Computed values

* KNbO3/LaAl0.5Sc0.5O3 on SrTiO3(001): a dielectric-dependent hybrid + spin-orbit coupling (remark: this method failed a lab check: barrier for electrons) conduction band offset ΔE$_c$ (positive if lower in KNbO$_3$) 3.459 eV
* Fm$\bar{3}$m MgO(100)/Fm$\bar{3}$m VN(100): r²SCAN+rVV10 (remark: carriers leaked into the film; an idealized interface; this method failed its lab check) inverse interface capacitance 1/C$_i$ (ions frozen) 1.2 m²/F, additional equivalent oxide thickness (EOT) with clamped ions 0.4 Å